Calculated properties

TaWMoN3 (P3m1) | DFT-PBEsol | DOS near E$_F$ (about ±0.4 eV): 0.485 states/eV per atom
rhombohedral Y$_2$NP (R$\bar{3}$m) | DFT-PBEsol | DOS near E$_F$ (about ±0.4 eV): 0.157 states/eV per atom
HfZr2TiNbN5 (Imm2) | revTPSS | DOS near E$_F$ (about ±0.4 eV): 0.385 states/eV per atom
orthorhombic Mg$_{14}$HfSn (Amm2) | DFT (LDA) | DOS near E$_F$ (about ±0.4 eV): 0.476 states/eV per atom